## chalcopyrite LiGaTe2 in I-42d
r2SCAN and r2SCAN+rVV10 results
static dielectric constant: 9

## langasite-type Fe3Sr3SbSi2O14, T = 300 K
r2SCAN+U results
κ_L along a: 1.1 W/mK
κ_lat (b axis): 1.1 W/mK
lattice thermal conductivity along the c axis: 1.7 W/mK

## La3MnFeS7 in P63
r2SCAN results
vibrational contribution to the free energy at 50 K: 34 meV per atom
vibrational contribution to the free energy at 100 K: 30 meV per atom
vibrational contribution to the free energy at 200 K: 12 meV per atom
vibrational contribution to the free energy at 298 K: -17 meV per atom
vibrational contribution to the free energy at 600 K: -146 meV per atom
vibrational contribution to the free energy at 1000 K: -378 meV per atom

## monoclinic Ag2BaGeSe2S2 in C2
r2SCAN with spin–orbit coupling results
remark: The undoped crystal's own electrons and holes change the coefficient by 10 μV/K or more up to 10¹⁸ per cm³ at 900 K, and the second set's often at heavier doping and lower temperature too. Those values hang on the gap, and on giving electrons and holes the same relaxation time. r2SCAN usually makes a gap too narrow. HSE06 gives these bands a gap of 1.29 eV
intrinsic conductivity normalised by the scattering time τ along the axis of highest σ at 600 K: 0.0024 ×10¹⁸ per Ω m s
intrinsic conductivity normalised by the scattering time τ along the axis of highest σ at 900 K: 0.053 ×10¹⁸ per Ω m s
undoped σ/τ along the second-best conducting axis at 600 K: 0.0022 ×10¹⁸ per Ω m s
undoped σ/τ along the second-best conducting axis at 900 K: 0.047 ×10¹⁸ per Ω m s
undoped σ/τ along the least conducting axis at 600 K: 0.0015 ×10¹⁸ per Ω m s
undoped σ/τ along the least conducting axis at 900 K: 0.032 ×10¹⁸ per Ω m s

## tetragonal tantalum monophosphide in I41md
r2SCAN results
average Ta vibrational frequency ω_av: 156 cm-1
average P vibrational frequency ω_av: 359 cm-1

## rhombohedral thallium bismuth disulfide in R-3m, free carriers (electrons)
HSE06 with spin–orbit coupling results
maximum power factor per unit relaxation time (PF/τ) for Seebeck magnitudes ≥ 100 μV/K at 300 K: 1.4 ×10¹⁰ W/(m K² s)
maximum power factor per unit relaxation time (PF/τ) for Seebeck magnitudes ≥ 100 μV/K at 600 K: 17 ×10¹⁰ W/(m K² s)
maximum power factor per unit relaxation time (PF/τ) for Seebeck magnitudes ≥ 100 μV/K at 900 K: 38 ×10¹⁰ W/(m K² s)

## hexagonal AlInBa2O5 in P63/mmc, free carriers (electrons)
r2SCAN with spin–orbit coupling results
S at carrier concentration 1e+18 cm⁻³ and T = 900 K: -542 μV/K
S at carrier concentration 1e+19 cm⁻³ and T = 900 K: -345 μV/K
S at carrier concentration 1e+20 cm⁻³ and T = 900 K: -159 μV/K
S at carrier concentration 1e+21 cm⁻³ and T = 900 K: -23 μV/K

## rhombohedral InSiTe in R-3m, T = 300 K
r2SCAN+rVV10 results
phonon thermal conductivity in the a direction inside one 100 nm grain: 11 W/mK
κ_L along b in a single 100 nm grain: 11 W/mK
lattice contribution to the thermal conductivity along c within one grain of size 100 nm: 1.1 W/mK